First-principles data

With DFT-PBE, we obtain for the (001) surface of β-TaNO (space group P21/c) (10.2 Å film) (remark: doubtful: it includes the strain energy of another functional's geometry) a surface energy of 1.55 J/m2.

Calculations on the (11-20) surface of RhCo (space group P-6m2) (7.8 Å film) with DFT-PBEsol yield a surface energy of 2.75 J/m2.

With DFT (LDA), we obtain for the (11-20) surface of GaAlNAs (space group P3m1) (5.3 Å film) (remark: doubtful: it includes the strain energy of another functional's geometry) a surface energy of 0.62 J/m2.

With PET-MAD-S 1.6 (machine-learned potential), we obtain for B2 VMn(1 1 0) (15.9 Å film) a surface energy of 3.52 J/m2.